{"compound": "TaW3Mo3N7", "space_group": "Cm", "system": "neutral tungsten vacancy (V_W) (site 1 of 3), 42-atom supercell, referenced to the pure elements", "method": "hybrid DFT (HSE06)", "remark": "doubtful: it includes the strain energy of another functional's geometry", "formation energy [eV]": -2.13}
{"compound": "Si2GeSn", "space_group": "P-3m1", "system": "neutral Si vacancy (next to 3 Ge and 1 Si), 32-atom cell, from the pure elements", "method": "PET-OMat-S (machine-learned potential)", "formation energy [eV]": 2.45}